Calculated properties

HSE06-D3(BJ)//r2SCAN+rVV10 with a ωB97M-V cluster correction predicts that the etch step (*O)SiF3 + PF3(g) → *OPF2 + SiF4(g) (PF3 breaking the last Si-O back bond; once the site has reacted with 1 HF) on α-quartz SiO2(0001) with 9.7 geminal silanols per nm² (1.44 nm² cell) (remark: not checked against measurements) has a reactant adsorption energy (negative if bound) of -0.19 eV, a ΔE (separated reactants → separated products) of 0.43 eV and a ΔE_rxn from isolated reactants to adsorbed products (before desorption) of 0.14 eV.

binary-encounter-Bethe (BEB) theory on G0W0 levels//ωB97X-D3(BJ) gives gaseous GaEtCl2 (name: dichloro(ethyl)gallium) (remark: this method missed its lab check) a peak electron-impact total ionization cross section (TICS) of 15.3 Å².